| formula | system | theory | remark | theoretical mean position of the second-lowest majority-spin Mn d level in the band gap above the VBM [eV] | theoretical bottom of the second-lowest majority-spin Mn d level in the gap (above the valence band edge) [eV] | theoretical top of the second-lowest majority-spin Mn d level in the gap (above the valence band edge) [eV] | occupation of the second-lowest majority-spin Mn d level in the band gap [%] | share on Mn of the second-lowest majority-spin Mn d level in the gap [%] |
|---|---|---|---|---|---|---|---|---|
| β-Ga<sub>2</sub>O<sub>3</sub> (C2/m) with substitutional Mn_Ga at a concentration of 1.6×10²¹ cm⁻³ (4.17% of Ga sites) | charge-neutral periodic doping, site bonded to 6 oxygen atoms, cell fixed to the undoped r2SCAN lattice, dopant site symmetry m, no spin-orbit interaction | HSE06 on r²SCAN geometries | not checked against measurements; another form is close in energy, and other methods may prefer it | 4.03 | 4.00 | 4.06 | 0.0 | 67 |